DFT results

Formula & Symmetry & Case & Functional & Remark & Highest zone-center phonon frequency [cm⁻¹] \\
\hline
Au1 Ti3 & P4/mmm & (001) plane strained biaxially by -1% & PET-OMAD-S (machine-learned potential) & without LO-TO splitting & 255 \\
chalcopyrite CuBS$_{2}$ & - & +3% [001] uniaxial strain & PBEsol & without LO-TO splitting & 642 \\
Ag1 In3 La2 & Cm & - & PBEsol & without LO-TO splitting & 161 \\
PbGe3Si2N8 & R-3m & - & PET-OMat-S (machine-learned potential) & without LO-TO splitting & 782 \\